Calculated properties

As on Ga's site with added H near the interface of Al2O3 on cation-terminated In0.5Ga0.5As(001) (3.1 Å deep in In0.5Ga0.5As, from interface 1 at its cation-terminated top (001) face bordering Al2O3) was studied in HSE06 (remark: one site in one model; shallow levels aren't counted; the passivant doesn't stay bonded at the defect), where its charge state stable throughout the band gap of In0.5Ga0.5As equals 1 e.